Calculated properties

Al₃Sc (Pm-3m, #221), L12, (001)[110] shear, remaining stress components relaxed to zero
functional: r²SCAN
normal strain εn across the shear plane at γ = 1.4%: 0.0 %
normal strain εn across the shear plane at γ = 3.5%: 0.1 %
normal strain εn across the shear plane at γ = 7%: 0.4 %
normal strain εn across the shear plane at γ = 10.5%: 1.1 %
normal strain εn across the shear plane at γ = 14%: 2.2 %
normal strain εn across the shear plane at γ = 17.5%: 4.1 %

ZrC (Fm-3m, #225), fully relaxed (001)[110] shear deformation
functional: r²SCAN
normal strain εn across the shear plane at γ = 21%: 1.6 %
normal strain εn across the shear plane at γ = 24.5%: 2.5 %
normal strain εn across the shear plane at γ = 28%: 3.5 %
normal strain εn across the shear plane at γ = 31.5%: 4.6 %

Mo₅Si₃ (I4/mcm, #140), W₅Si₃-type, (110)[001] shear, other stress components relaxed
functional: r²SCAN
normal strain εn across the shear plane at γ = 1.4%: 0.0 %
normal strain εn across the shear plane at γ = 3.5%: 0.1 %
normal strain εn across the shear plane at γ = 7%: 0.3 %
normal strain εn across the shear plane at γ = 10.5%: 0.6 %
normal strain εn across the shear plane at γ = 14%: 1.0 %
normal strain εn across the shear plane at γ = 17.5%: 1.6 %

TaAl₃ (I4/mmm, #139), D0₂₂, equal biaxial tensile strain within the (100) plane, zero stress along the plane normal
functional: r²SCAN
remark: past the first instability in r2SCAN
through-thickness strain at 9% equibiaxial strain: -6.4 %
through-thickness strain at 10% equibiaxial strain: -7.5 %
through-thickness strain at 11% equibiaxial strain: -9.0 %
through-thickness strain at 12% equibiaxial strain: -11.7 %

Ni (Fm-3m, #225), fully relaxed (111)[1-10] shear deformation
functional: GGA-PBEsol
normal strain εn across the shear plane at γ = 1.4%: 0.0 %
normal strain εn across the shear plane at γ = 3.5%: 0.1 %
normal strain εn across the shear plane at γ = 7%: 0.3 %
normal strain εn across the shear plane at γ = 10.5%: 0.7 %
normal strain εn across the shear plane at γ = 12.2%: 0.9 %
normal strain εn across the shear plane at γ = 14%: 1.2 %

Ru (P6₃/mmc, #194), fully relaxed (11-22)[-1-123] shear deformation
functional: r²SCAN
remark: past the first instability in r2SCAN
normal strain εn across the shear plane at γ = 10.5%: 1.4 %
normal strain εn across the shear plane at γ = 12.2%: 2.0 %
normal strain εn across the shear plane at γ = 14%: 2.6 %
normal strain εn across the shear plane at γ = 15.1%: 3.2 %
normal strain εn across the shear plane at γ = 16.3%: 3.8 %
normal strain εn across the shear plane at γ = 17.5%: 4.5 %

CoSi₂ (Fm-3m, #225), fluorite-type structure, at 2 GPa hydrostatic tension, shear on (001) along [110] with other stresses relaxed, stress and strain relative to the dilated state
functional: r²SCAN
normal strain εn across the shear plane at γ = 1.4%: 0.0 %
normal strain εn across the shear plane at γ = 3.5%: -0.1 %
normal strain εn across the shear plane at γ = 7%: -0.3 %
normal strain εn across the shear plane at γ = 10.5%: -0.8 %

RuSi (Pm-3m, #221), fully relaxed (110)[001] shear deformation
functional: r²SCAN
remark: past the first instability in r2SCAN
normal strain εn across the shear plane at γ = 14%: 2.0 %
normal strain εn across the shear plane at γ = 17.5%: 3.2 %
normal strain εn across the shear plane at γ = 21%: 4.6 %
normal strain εn across the shear plane at γ = 24.5%: 6.0 %
normal strain εn across the shear plane at γ = 28%: 7.3 %
normal strain εn across the shear plane at γ = 31.5%: 8.7 %